First-principles data

Formula	System	Functional	Remark	Heat of reaction at 298 K (ΔH) [eV]
reaction Cu(hfac)(cod)(g) + 13/2 H2O2(g) → Cu(s) + cyclo[CH2CHCHCH2CHCHCHCH](g) + 5 CO2(g) + 5 H2O(g) + 6 HF(g)	cod: 1,5-cyclooctadiene, hfac: hexafluoroacetylacetonate	ωB97M-V with measured sublimation enthalpies	this method missed its lab check	-22.18
reaction Pt(CH3)3Cp(g) + 8 N2H4(g) → Pt(s) + 8 HCN(g) + 7 H2(g) + 8 NH3(g)	-	ωB97M-V with measured sublimation enthalpies	this method missed its lab check	-2.32